Relaxed structures from a DFT study of these cases:
- H in place of one Ni atom in the top plane of the ferromagnetic Ni(100) surface; H sits at the side of the vacancy
- H in place of one Ni atom 1.7 Å below the ferromagnetic Ni(100) surface; H sits at the side of the vacancy
- H in place of one Ni atom 3.4 Å below the ferromagnetic Ni(100) surface; H sits at the side of the vacancy
- H in place of one Ni atom 5.2 Å below the ferromagnetic Ni(100) surface; H sits at the side of the vacancy

They can include metastable forms, forms that only their symmetry keeps from distorting, and reference structures, such as a clean host or a free molecule. Many lattices were held, and may come from another functional. Learned potentials proposed many of the starting structures, and made any amorphous part.

A slab (1 H and 62 Ni atoms, net moment 38 μB), relaxed in rev-vdW-DF2 with the first 18 atoms held:
63
Lattice="7.4071 0 0 0 7.4071 0 0 0 24" pbc="T T F"
Ni 0 0 5.5
Ni 2.469 0 5.5
Ni 4.938 0 5.5
Ni 0 2.469 5.5
Ni 2.469 2.469 5.5
Ni 4.938 2.469 5.5
Ni 0 4.938 5.5
Ni 2.469 4.938 5.5
Ni 4.938 4.938 5.5
Ni 1.234 1.234 7.246
Ni 3.704 1.234 7.246
Ni 6.173 1.234 7.246
Ni 1.234 3.704 7.246
Ni 3.704 3.704 7.246
Ni 6.173 3.704 7.246
Ni 1.234 6.173 7.246
Ni 3.704 6.173 7.246
Ni 6.173 6.173 7.246
Ni 0 -0.001 8.997
Ni 2.468 -0.001 8.998
Ni 4.938 0 8.997
Ni 0.001 2.47 9
Ni 2.468 2.47 9
Ni 4.939 2.469 8.998
Ni 0.001 4.938 8.998
Ni 2.468 4.937 9
Ni 4.939 4.938 8.997
Ni 1.234 1.233 10.746
Ni 3.704 1.234 10.744
Ni 6.173 1.234 10.745
Ni 3.705 3.704 10.745
Ni 6.172 3.703 10.747
Ni 1.235 6.173 10.748
Ni 3.704 6.172 10.744
Ni 6.171 6.174 10.745
Ni 1.234 3.704 10.757
Ni 2.473 0 12.494
Ni 2.471 2.467 12.493
Ni 4.938 2.465 12.494
Ni 7.401 2.466 12.495
Ni 2.473 4.945 12.495
Ni 4.942 4.94 12.495
Ni 7.402 4.944 12.495
Ni 4.941 7.404 12.499
Ni 7.405 7.403 12.496
Ni 1.228 1.237 14.239
Ni 3.719 1.219 14.235
Ni 1.235 3.704 14.232
Ni 3.702 3.711 14.238
Ni 6.163 3.69 14.249
Ni 1.248 6.182 14.249
Ni 6.156 1.206 14.262
Ni 3.732 6.189 14.263
Ni 6.157 6.187 14.27
Ni 2.509 0.028 15.944
Ni 4.911 2.428 15.944
Ni 2.449 2.49 15.93
Ni 7.387 2.469 15.917
Ni 0.005 4.933 15.912
Ni 4.94 4.911 15.919
Ni 2.47 4.958 15.917
Ni 0.025 7.405 15.918
H 3.534 1.403 16.55

A slab (1 H and 62 Ni atoms, net moment 37.7 μB), relaxed in rev-vdW-DF2 with the first 18 atoms held:
63
Lattice="7.4071 0 0 0 7.4071 0 0 0 24" pbc="T T F"
Ni 0 0 5.5
Ni 2.469 0 5.5
Ni 4.938 0 5.5
Ni 0 2.469 5.5
Ni 2.469 2.469 5.5
Ni 4.938 2.469 5.5
Ni 0 4.938 5.5
Ni 2.469 4.938 5.5
Ni 4.938 4.938 5.5
Ni 1.234 1.234 7.246
Ni 3.704 1.234 7.246
Ni 6.173 1.234 7.246
Ni 1.234 3.704 7.246
Ni 3.704 3.704 7.246
Ni 6.173 3.704 7.246
Ni 1.234 6.173 7.246
Ni 3.704 6.173 7.246
Ni 6.173 6.173 7.246
Ni 2.469 -0.001 8.998
Ni 4.938 0 8.997
Ni 0 2.469 9.001
Ni 2.468 2.47 9.001
Ni 4.938 2.47 8.998
Ni 0.001 4.937 9
Ni 2.468 4.937 9
Ni 4.938 4.939 8.997
Ni 0 7.406 8.998
Ni 1.234 1.23 10.747
Ni 3.704 1.233 10.745
Ni 6.172 1.233 10.745
Ni 3.705 3.706 10.747
Ni 6.171 3.706 10.747
Ni 1.235 6.172 10.749
Ni 3.704 6.173 10.747
Ni 6.172 6.173 10.748
Ni 1.235 3.704 10.755
Ni 4.938 0.002 12.499
Ni 2.472 2.465 12.486
Ni 4.938 2.467 12.491
Ni 7.404 2.465 12.487
Ni 2.477 4.945 12.5
Ni 4.938 4.944 12.501
Ni 7.399 4.945 12.5
Ni 2.474 7.403 12.499
Ni 7.402 7.403 12.499
Ni 1.234 1.238 14.234
Ni 1.235 3.702 14.223
Ni 3.702 3.693 14.24
Ni 6.174 3.694 14.24
Ni 1.235 6.17 14.244
Ni 3.716 1.226 14.258
Ni 6.159 1.226 14.258
Ni 3.715 6.203 14.292
Ni 6.16 6.203 14.292
H 4.94 6.455 15.463
Ni 0.033 0.016 15.934
Ni 2.435 0.016 15.933
Ni 4.938 2.444 15.931
Ni 0 2.473 15.923
Ni 2.469 2.473 15.923
Ni 0.016 4.929 15.927
Ni 2.453 4.928 15.926
Ni 4.938 4.855 15.944

A slab (1 H and 62 Ni atoms, net moment 38.1 μB), relaxed in rev-vdW-DF2 with the first 18 atoms held:
63
Lattice="7.4071 0 0 0 7.4071 0 0 0 24" pbc="T T F"
Ni 0 0 5.5
Ni 2.469 0 5.5
Ni 4.938 0 5.5
Ni 0 2.469 5.5
Ni 2.469 2.469 5.5
Ni 4.938 2.469 5.5
Ni 0 4.938 5.5
Ni 2.469 4.938 5.5
Ni 4.938 4.938 5.5
Ni 1.234 1.234 7.246
Ni 3.704 1.234 7.246
Ni 6.173 1.234 7.246
Ni 1.234 3.704 7.246
Ni 3.704 3.704 7.246
Ni 6.173 3.704 7.246
Ni 1.234 6.173 7.246
Ni 3.704 6.173 7.246
Ni 6.173 6.173 7.246
Ni -0.001 -0.001 8.998
Ni 4.939 -0.001 8.998
Ni 2.469 2.469 9.009
Ni 4.939 2.469 8.998
Ni 7.406 2.469 8.998
Ni -0.001 4.939 8.998
Ni 2.469 4.939 8.998
Ni 4.939 4.939 8.998
Ni 2.469 7.406 8.998
Ni 1.23 1.23 10.746
Ni 3.708 1.23 10.746
Ni 6.172 1.231 10.748
Ni 1.23 3.708 10.746
Ni 3.708 3.708 10.746
Ni 6.172 3.707 10.748
Ni 1.231 6.172 10.748
Ni 3.707 6.172 10.748
Ni 6.172 6.172 10.753
Ni 2.469 0.001 12.481
Ni 0.001 2.469 12.481
Ni 2.469 2.469 12.484
Ni 4.937 2.469 12.481
Ni 2.469 4.937 12.481
Ni 4.955 4.955 12.51
Ni 7.39 4.955 12.51
Ni 4.955 7.39 12.51
Ni 7.39 7.39 12.51
Ni 1.225 1.225 14.231
Ni 3.713 1.225 14.231
Ni 6.172 1.224 14.219
Ni 1.225 3.713 14.231
Ni 3.712 3.712 14.231
Ni 6.172 3.713 14.219
Ni 1.224 6.172 14.219
Ni 3.713 6.172 14.219
Ni 2.469 2.469 15.897
Ni 4.942 2.468 15.908
Ni 7.402 2.469 15.908
Ni 2.468 4.942 15.908
Ni 4.967 4.967 15.868
Ni 7.376 4.968 15.867
Ni 2.469 7.402 15.908
Ni 4.968 7.376 15.868
Ni 7.377 7.377 15.868
H 6.17 6.171 16.451

A slab (1 H and 62 Ni atoms, net moment 37.7 μB), relaxed in rev-vdW-DF2 with the first 18 atoms held:
63
Lattice="7.4071 0 0 0 7.4071 0 0 0 24" pbc="T T F"
Ni 0 0 5.5
Ni 2.469 0 5.5
Ni 4.938 0 5.5
Ni 0 2.469 5.5
Ni 2.469 2.469 5.5
Ni 4.938 2.469 5.5
Ni 0 4.938 5.5
Ni 2.469 4.938 5.5
Ni 4.938 4.938 5.5
Ni 1.234 1.234 7.246
Ni 3.704 1.234 7.246
Ni 6.173 1.234 7.246
Ni 1.234 3.704 7.246
Ni 3.704 3.704 7.246
Ni 6.173 3.704 7.246
Ni 1.234 6.173 7.246
Ni 3.704 6.173 7.246
Ni 6.173 6.173 7.246
Ni 0 0 8.987
Ni 2.474 0 8.996
Ni 4.933 0 8.996
Ni 0 2.474 8.996
Ni 2.467 2.467 8.997
Ni 4.94 2.467 8.997
Ni 0 4.933 8.996
Ni 2.467 4.94 8.997
Ni 4.94 4.94 8.997
Ni 3.703 1.232 10.744
Ni 1.232 3.703 10.744
Ni 3.703 3.703 10.74
Ni 6.175 3.703 10.744
Ni 3.703 6.175 10.744
Ni 1.231 1.231 10.767
Ni 6.176 1.231 10.767
Ni 1.231 6.176 10.767
Ni 6.176 6.175 10.767
H 0 0 11.053
Ni 2.461 0 12.488
Ni 4.946 0 12.488
Ni 0 2.461 12.488
Ni 2.464 2.464 12.483
Ni 4.943 2.464 12.483
Ni 0 4.945 12.488
Ni 2.465 4.942 12.483
Ni 4.943 4.942 12.483
Ni 1.219 1.218 14.205
Ni 3.704 1.233 14.228
Ni 6.188 1.218 14.205
Ni 1.233 3.703 14.228
Ni 3.704 3.703 14.23
Ni 6.174 3.703 14.228
Ni 1.219 6.188 14.205
Ni 3.704 6.174 14.227
Ni 6.189 6.188 14.205
Ni 0 0 15.902
Ni 2.464 0 15.908
Ni 4.943 0 15.908
Ni 0 2.464 15.908
Ni 2.467 2.466 15.91
Ni 4.941 2.466 15.91
Ni 0 4.942 15.908
Ni 2.467 4.941 15.91
Ni 4.941 4.94 15.91

A slab (1 H and 62 Ni atoms, net moment 37.6 μB), relaxed in rev-vdW-DF2 with the first 18 atoms held:
63
Lattice="7.4071 0 0 0 7.4071 0 0 0 24" pbc="T T F"
Ni 0 0 5.5
Ni 2.469 0 5.5
Ni 4.938 0 5.5
Ni 0 2.469 5.5
Ni 2.469 2.469 5.5
Ni 4.938 2.469 5.5
Ni 0 4.938 5.5
Ni 2.469 4.938 5.5
Ni 4.938 4.938 5.5
Ni 1.234 1.234 7.246
Ni 3.704 1.234 7.246
Ni 6.173 1.234 7.246
Ni 1.234 3.704 7.246
Ni 3.704 3.704 7.246
Ni 6.173 3.704 7.246
Ni 1.234 6.173 7.246
Ni 3.704 6.173 7.246
Ni 6.173 6.173 7.246
Ni 0 0.007 8.996
Ni 2.468 0 8.999
Ni 4.939 0 8.999
Ni 0 2.47 8.999
Ni 2.468 2.467 8.997
Ni 4.939 2.467 8.997
Ni 0 4.94 8.998
Ni 2.468 4.939 8.996
Ni 4.939 4.939 8.996
Ni 3.704 1.231 10.742
Ni 1.233 3.701 10.743
Ni 3.704 3.703 10.739
Ni 6.174 3.701 10.743
Ni 3.703 6.173 10.742
Ni 1.223 1.23 10.756
Ni 6.184 1.23 10.756
Ni 1.236 6.195 10.752
Ni 6.171 6.195 10.752
H -0.001 6.485 11.859
Ni 2.457 0.003 12.482
Ni 4.95 0.003 12.482
Ni 0 2.438 12.477
Ni 2.462 2.461 12.479
Ni 4.946 2.461 12.479
Ni 0 4.945 12.495
Ni 2.471 4.941 12.483
Ni 4.936 4.941 12.483
Ni 1.219 1.217 14.208
Ni 3.704 1.229 14.224
Ni 6.188 1.217 14.208
Ni 1.231 3.697 14.223
Ni 3.704 3.7 14.229
Ni 6.176 3.697 14.223
Ni 1.227 6.185 14.221
Ni 3.704 6.174 14.229
Ni 6.18 6.185 14.221
Ni 0 -0.001 15.906
Ni 2.467 -0.001 15.911
Ni 4.94 -0.001 15.911
Ni 0 2.464 15.909
Ni 2.467 2.463 15.909
Ni 4.94 2.463 15.909
Ni 0 4.935 15.908
Ni 2.467 4.935 15.911
Ni 4.94 4.935 15.911

A slab (1 H and 62 Ni atoms, net moment 37.6 μB), relaxed in rev-vdW-DF2 with the first 18 atoms held:
63
Lattice="7.4071 0 0 0 7.4071 0 0 0 24" pbc="T T F"
Ni 0 0 5.5
Ni 2.469 0 5.5
Ni 4.938 0 5.5
Ni 0 2.469 5.5
Ni 2.469 2.469 5.5
Ni 4.938 2.469 5.5
Ni 0 4.938 5.5
Ni 2.469 4.938 5.5
Ni 4.938 4.938 5.5
Ni 1.234 1.234 7.246
Ni 3.704 1.234 7.246
Ni 6.173 1.234 7.246
Ni 1.234 3.704 7.246
Ni 3.704 3.704 7.246
Ni 6.173 3.704 7.246
Ni 1.234 6.173 7.246
Ni 3.704 6.173 7.246
Ni 6.173 6.173 7.246
Ni 0.003 2.466 8.995
Ni 2.466 2.463 8.991
Ni 4.938 2.469 8.992
Ni 4.944 4.941 8.991
Ni 0.002 4.951 9
Ni 2.45 4.957 8.991
Ni 0.018 7.389 9.011
Ni 2.456 7.405 9
Ni 4.941 7.404 8.995
Ni 1.237 1.202 10.73
Ni 3.697 1.231 10.731
Ni 6.182 1.225 10.731
Ni 1.221 3.721 10.73
Ni 3.709 3.698 10.731
Ni 6.176 3.71 10.731
H 2.233 5.173 10.73
Ni 3.686 6.186 10.73
Ni 6.205 6.17 10.73
Ni 0.019 7.388 12.446
Ni 0.004 2.466 12.464
Ni 2.466 2.462 12.47
Ni 4.939 2.468 12.47
Ni 4.945 4.941 12.47
Ni 0.002 4.951 12.459
Ni 2.45 4.957 12.468
Ni 2.455 7.405 12.459
Ni 4.941 7.403 12.464
Ni 1.233 1.232 14.22
Ni 3.702 1.23 14.221
Ni 6.179 1.228 14.218
Ni 1.234 3.705 14.217
Ni 3.701 3.706 14.218
Ni 6.177 3.705 14.221
Ni 1.232 6.175 14.217
Ni 3.702 6.173 14.217
Ni 6.175 6.174 14.22
Ni 0.001 -0.001 15.913
Ni 2.47 0 15.911
Ni 0.003 2.469 15.911
Ni 2.469 2.469 15.909
Ni 4.94 2.467 15.893
Ni 0 4.937 15.911
Ni 2.469 4.938 15.908
Ni 4.938 4.938 15.909
Ni 4.938 7.404 15.911

A slab (1 H and 62 Ni atoms, net moment 37.9 μB), relaxed in rev-vdW-DF2 with the first 18 atoms held:
63
Lattice="7.4071 0 0 0 7.4071 0 0 0 24" pbc="T T F"
Ni 0 0 5.5
Ni 2.469 0 5.5
Ni 4.938 0 5.5
Ni 0 2.469 5.5
Ni 2.469 2.469 5.5
Ni 4.938 2.469 5.5
Ni 0 4.938 5.5
Ni 2.469 4.938 5.5
Ni 4.938 4.938 5.5
Ni 1.234 1.234 7.246
Ni 3.704 1.234 7.246
Ni 6.173 1.234 7.246
Ni 1.234 3.704 7.246
Ni 3.704 3.704 7.246
Ni 6.173 3.704 7.246
Ni 1.234 6.173 7.246
Ni 3.704 6.173 7.246
Ni 6.173 6.173 7.246
Ni 0.001 2.469 8.988
Ni 2.468 2.469 8.988
Ni 4.938 2.469 8.988
Ni 4.938 4.939 8.988
Ni 0.017 4.955 9.01
Ni 2.451 4.956 9.01
Ni 0.018 7.389 9.01
Ni 2.452 7.39 9.01
Ni 4.938 7.406 8.988
Ni 1.235 1.222 10.714
Ni 3.699 1.229 10.721
Ni 6.178 1.229 10.721
Ni 1.235 3.715 10.714
Ni 3.698 3.709 10.721
Ni 6.178 3.708 10.721
Ni 3.692 6.172 10.714
Ni 6.185 6.172 10.714
H 1.235 6.173 12.19
Ni 0.001 4.938 12.437
Ni 2.469 4.938 12.438
Ni 0.001 7.406 12.437
Ni 2.469 7.406 12.437
Ni 0.003 2.469 12.459
Ni 2.466 2.469 12.459
Ni 4.938 2.469 12.463
Ni 4.938 4.941 12.459
Ni 4.938 7.404 12.459
Ni 1.235 1.239 14.218
Ni 3.701 1.231 14.215
Ni 6.176 1.231 14.215
Ni 1.235 3.699 14.219
Ni 3.701 3.707 14.215
Ni 6.176 3.706 14.215
Ni 1.235 6.173 14.226
Ni 3.708 6.172 14.219
Ni 6.168 6.172 14.218
Ni -0.001 0.001 15.905
Ni 2.47 0.001 15.905
Ni 4.939 0.002 15.908
Ni 2.472 2.469 15.908
Ni 4.939 2.468 15.892
Ni 7.405 2.468 15.908
Ni -0.001 4.937 15.905
Ni 2.47 4.937 15.905
Ni 4.938 4.936 15.908
